DFT results

Task: estimate the GGA-PBEsol result for FeAs4 [C2/c] (ε_biax = +3% in the (100) plane).
Answer: lattice parameter along the a axis 5.382 Å, b lattice parameter 11.38 Å, unit-cell edge length c 12.19 Å, ρ_calc 6.330 g/cm^3, ⟨dNN⟩ 2.347 Å and shortest bond length from As to its first coordination sphere 2.322 Å